DFT results

r2SCAN run on Ca3Au9Al2 (Immm) finished: states at the Fermi level = 0.29 per eV per atom
r2SCAN run on Sc4Ir3Ag (R-3m) finished: states at the Fermi level = 0.53 per eV per atom
r2SCAN+rVV10 run on La2PdAgSb4 (P-4m2) finished: states at the Fermi level = 0.50 per eV per atom
r2SCAN run on Hf3Rh2CuZn3 (P-62m) finished: states at the Fermi level = 0.50 per eV per atom
r2SCAN run on La2Pd6AuB (C2/m) finished: states at the Fermi level = 0.27 per eV per atom
r2SCAN run on Hf2Pd9Ag (P4/mmm) finished: states at the Fermi level = 0.39 per eV per atom
r2SCAN run on CaIrIn4 (Cmcm) finished: states at the Fermi level = 0.42 per eV per atom
r2SCAN run on Hf2ZrPd2 (P4/mbm) finished: states at the Fermi level = 0.76 per eV per atom
r2SCAN run on SrHg4F12 (Im-3) finished: states at the Fermi level = 0.32 per eV per atom
r2SCAN run on La2ScPd3Ga4 (P-4m2) finished: states at the Fermi level = 0.71 per eV per atom
r2SCAN run on MgAgAl (Amm2) finished: states at the Fermi level = 0.25 per eV per atom
r2SCAN+U run on YPu2F8 (C2/m) finished: states at the Fermi level = 0.64 per eV per atom